DFT results

r2SCAN+rVV10 predicts that a free-standing (001) film of 6 cation layers cut from polar orthorhombic (Pca21) HfO2 (polar axis c, 1×2 cell, with 1 × (OH⁻ added on the positive face and H⁺ added on the negative face) per 52 Å² cell) (remark: not checked against measurements) has an average bond length of 2-fold coordinated O at the positive polar surface of 1.97 angstrom, an average Bader charge on O atoms bonded to 2 cations at the positively polarized surface of -1.24 e, an average bond length of 3-fold coordinated O at the positive polar surface of 2.09 angstrom, an average Bader charge on O atoms bonded to 3 cations at the positively polarized surface of -1.33 e, an average bond length of 4-fold coordinated O at the positive polar surface of 2.25 angstrom and an average Bader charge on O atoms bonded to 4 cations at the positively polarized surface of -1.37 e.

r2SCAN+rVV10 predicts that an isolated slab with 6 metal-atom layers built from bulk ferroelectric Pca21 Hf0.5Zr0.5O2 in the (111) orientation (P_s along c, interleaved Hf and Zr atomic layers, H⁺(ads) on the negative surface and OH⁻(ads) on the positive, 1 each per 45 Å² cell) (remark: not checked against measurements) has an average bond length of 2-fold coordinated O at the negative polar surface of 2.00 angstrom, a mean Bader charge q_B of oxygen with 2 cation neighbours at the negatively polarised face of -1.27 e, an average bond length of 3-fold coordinated O at the negative polar surface of 2.15 angstrom, a mean Bader charge q_B of oxygen with 3 cation neighbours at the negatively polarised face of -1.34 e, an average bond length of 4-fold coordinated O at the negative polar surface of 2.18 angstrom and a mean Bader charge q_B of oxygen with 4 cation neighbours at the negatively polarised face of -1.33 e.

r2SCAN+rVV10 gives a freestanding (100)-oriented nonpolar Pbcn ZrO2 thin film with a thickness of 8 cation layers (Miller indices referred to a 5.0 × 5.6 × 5.2 Å cell, clean surface) (remark: not checked against measurements; the Pbcn crystal isn't quite a minimum; it may have no barrier to the lower form; only metastable) a mean surface M–(μ_2-O) bond distance of 1.98 angstrom, a ⟨q_Bader⟩ of surface O_2c of -1.20 e, a mean surface M–(μ_4-O) bond distance of 2.29 angstrom and a ⟨q_Bader⟩ of surface O_4c of -1.39 e.